{"compound": "BaCaPdGa", "space_group": "R3m", "method": "WC", "remark": "doubtful: it includes the strain energy of another functional's geometry", "formation energy [eV per atom]": -0.53}
{"compound": "NbZr₃C₄", "space_group": "Pmmm, no. 47", "method": "vdW-DF2", "formation energy [eV per atom]": -0.88}
{"compound": "Mg₃AlGaSe₆", "space_group": "R3m, no. 160", "method": "OFR2", "formation energy [eV per atom]": -0.96}
{"compound": "ScAu₅Si", "space_group": "P4/mmm, no. 123", "method": "r²SCAN", "formation energy [eV per atom]": -0.32}
{"compound": "ordered Mg₀.₅Hg₀.₅Se₀.₂₅Te₀.₇₅", "space_group": "P4̄m2, no. 115", "method": "GGA-PBEsol", "formation energy [eV per atom]": -0.49}
{"compound": "Ca₆Mg₂CuAg₃", "space_group": "I4mm, no. 107", "method": "BEEF-vdW", "formation energy [eV per atom]": -0.20}
{"compound": "Rb₂LiSb", "space_group": "Cmcm, no. 63", "method": "r²SCAN", "formation energy [eV per atom]": -0.61}
{"compound": "NbNi2", "space_group": "Fd-3m", "method": "RPA@r²SCAN", "formation energy [eV per atom]": -0.14}
{"compound": "ZnPb₃Te₄", "space_group": "R3m, no. 160", "method": "SevenNet-0 (machine-learned potential)", "remark": "doubtful: it relaxed to a cell whose proportions differ from the given one's by over 8%", "formation energy [eV per atom]": -0.36}
{"compound": "ordered Mg₀.₂Cd₀.₈Se", "space_group": "I4̄, no. 82", "method": "r²SCAN+D4", "remark": "doubtful: it includes the strain energy of another functional's geometry", "formation energy [eV per atom]": -0.88}
{"compound": "Ir₅Si", "space_group": "Cmmm, no. 65", "method": "optB88-vdW", "remark": "doubtful: it includes the strain energy of another functional's geometry", "formation energy [eV per atom]": 0.00}
{"compound": "ScTi₂Al₄", "space_group": "I4/mmm, no. 139", "method": "PET-MAD-S 1.6 (machine-learned potential)", "formation energy [eV per atom]": -0.45}
{"compound": "HgP₂", "space_group": "P3̄m1, no. 164", "method": "LDA", "remark": "doubtful: it relaxed to a cell whose proportions differ from the given one's by over 8%", "formation energy [eV per atom]": 0.06}
{"compound": "ordered CsK₀.₅Rb₀.₅S", "space_group": "P4̄m2, no. 115", "method": "HSE06", "formation energy [eV per atom]": -1.07}
{"compound": "Sr₄PbS₅", "space_group": "I4/m, no. 87", "method": "r²SCAN", "formation energy [eV per atom]": -2.13}
{"compound": "ScInW₂O₈", "space_group": "P3̄m1, no. 164", "method": "HSE06", "formation energy [eV per atom]": -2.33}
{"compound": "TaTi₅Rh₂", "space_group": "P4̄m2, no. 115", "method": "GGA-PBEsol", "formation energy [eV per atom]": -0.42}
{"compound": "CsIF6", "space_group": "R-3m", "method": "revTPSS", "formation energy [eV per atom]": -1.93}
{"compound": "MgRuAs", "space_group": "P6̄2m, no. 189", "method": "LDA", "formation energy [eV per atom]": -0.36}
{"compound": "Sc2H2IBr3", "space_group": "P3m1", "method": "optB88-vdW", "formation energy [eV per atom]": -1.65}
{"compound": "W₂RuPt", "space_group": "Cmmm, no. 65", "method": "optB88-vdW", "formation energy [eV per atom]": -0.11}
{"compound": "ScPt₂In", "space_group": "Fm3̄m, no. 225", "method": "HSE06", "remark": "doubtful: it includes the strain energy of another functional's geometry", "formation energy [eV per atom]": -1.11}
{"compound": "Hf₃Rh₆Zn₂Ga", "space_group": "Immm, no. 71", "method": "GGA-PBEsol", "formation energy [eV per atom]": -0.85}
{"compound": "Ti₂V₂N₃", "space_group": "C2/m, no. 12", "method": "HSE06", "remark": "doubtful: it includes the strain energy of another functional's geometry", "formation energy [eV per atom]": -1.44}